Calculated properties

| Formula | Space group | System | Theory | Remark | Result |
|---|---|---|---|---|---|
| ZnTlAlSe3Te | P1 | -1% biaxial strain in the (001) plane | r²SCAN | without LO-TO splitting | highest optical phonon frequency at Γ 355 1/cm |
| Hg5S4Te | I-4m2 | - | HSE06 | doubtful: it includes the strain energy of another functional's geometry | enthalpy of formation -0.23 eV atom⁻¹ |